Simulation summary

r2SCAN+U gives AuCu2F6 [C2/c, #15] an Au NQCC (absolute value) of 31.4 MHz and a highest ν_NQR(Au) of 17.4 MHz.

r2SCAN meta-GGA gives IrSrSiO6 [P312, #149] an Ir NQCC (absolute value) of 172 MHz, a highest ν_NQR(Ir) of 86.1 MHz, an electric field gradient (EFG) V_zz at silicon nuclei of 0.38 ×10²¹ V/m² and an asymmetry parameter η of the Si EFG tensor of 0.12.

r2SCAN meta-GGA predicts that OsLi4O5 [I4/m, #87] has an Os NQCC (absolute value) of 284 MHz and a highest ν_NQR(Os) of 142 MHz.

r2SCAN+rVV10 predicts that SnAuBaTe3 [P2_1/m, #11] has an Au NQCC (absolute value) of 275 MHz and a highest ν_NQR(Au) of 154 MHz.

r2SCAN meta-GGA predicts that AuPd3Ti [P-1, #2] has an Au NQCC (absolute value) of 110 MHz and a highest ν_NQR(Au) of 59.6 MHz.

r2SCAN meta-GGA predicts that Sn3Pt4PdBa2 [P-4m2, #115] has a Pd NQCC (absolute value) of 8.48 MHz and a highest ν_NQR(Pd) of 2.54 MHz.

r2SCAN meta-GGA gives Al5Au2Sr [Immm, #71] an Au NQCC (absolute value) of 26.9 MHz and a highest ν_NQR(Au) of 15.3 MHz.

r2SCAN meta-GGA gives ZnIr2Ni [C2/m, #12] an Ir NQCC (absolute value) of 118 MHz and a highest ν_NQR(Ir) of 59.3 MHz.

r2SCAN+rVV10 predicts that IrBaB [P4/nmm, #129] has an Ir NQCC (absolute value) of 682 MHz and a highest ν_NQR(Ir) of 341 MHz.

r2SCAN meta-GGA gives Hg2BaNa6 [P4/mmm, #123] a Hg NQCC (absolute value) of 100 MHz and a highest ν_NQR(Hg) of 50.0 MHz.

r2SCAN meta-GGA predicts that La2Pt3AuSi4 [P-4m2] has an Au NQCC (absolute value) of 123 MHz and a highest ν_NQR(Au) of 61.6 MHz.

r2SCAN+rVV10 gives LaIrBr [P-3m1] an Ir NQCC (absolute value) of 326 MHz and a highest ν_NQR(Ir) of 163 MHz.